Calculated properties

According to DFT (PBEsol), the Mo_Ga defect in gallium arsenide (GaAs) (charge -1) (remark: from a small supercell, whose images affect the defect strongly; sensitive to a small gap between the defect's levels) has a stretching force constant between molybdenum and each of its 4 nearest arsenic atoms of 10.1 eV/Å².